Simulation summary

Compound; Space group; Case; Functional; Remark; ΔΦ relative to the clean surface [eV]
Ru; P63/mmc; adsorbed atomic C on the (0001) surface, unreconstructed, with the B step (close-packed, with a triangular microfacet), on the vicinal (01-19) surface with terraces 10.5 Å wide on average, between A and B steps in turn, one C per 8.1 Å of step, with C in the terrace's middle, in an hcp hollow, bonded to 3 Ru of the terrace; PBEsol; converged only to about 0.04 eV; 0.06
copper (Cu); Fm3̄m; atomic S adsorbate on the (111)-oriented surface, unreconstructed, with the B step (close-packed, with a triangular microfacet), on the vicinal (332) surface with terraces 11.7 Å wide, one S per 7.6 Å of step, with S in the terrace's middle, in an hcp hollow, bonded to 3 Cu of the terrace; PBEsol; converged only to about 0.04 eV; 0.21